DFT results

| compound | system | method | remark | result |
|---|---|---|---|---|
| rock-salt MgO with 3 Be for Mg in 16 formula units | lowest arrangement found, stress-free, space group Cm, pseudocubic axes a ≤ b ≤ c | GGA-PBEsol | not checked against measurements | lattice constant a 4.188 Å; lattice constant b 4.192 Å; lattice constant c 4.192 Å; volume per formula unit 18.40 Å³; largest deviation of a cell angle from 90° 0.6 degrees |
| polar o-Hf0.5Zr0.5O2 with 18.8% of the cations replaced by Cr and 4.69% of the O sites left vacant as compensation | fully relaxed, single Hf13Zr13Cr6O61 SQS | r2SCAN meta-GGA | not checked against measurements | lattice constant a 5.210 Å; lattice constant b 5.034 Å; lattice constant c 5.061 Å |
| rock-salt AlN co-doped with 8.33 at.% Ca and 4.17 at.% Ta (cation basis) | fully relaxed, single Al42Ca4Ta2N48 SQS | r2SCAN meta-GGA | not checked against measurements | lattice constant a 4.144 Å |
| Y/Ta co-substituted Pca2₁ ZrO2 (Y on 6.25% of cation sites, Ta on 6.25% of cation sites) | fully relaxed, single Zr28Y2Ta2O64 SQS | r2SCAN+rVV10 | not checked against measurements | lattice constant a 5.274 Å; lattice constant b 5.069 Å; lattice constant c 5.090 Å |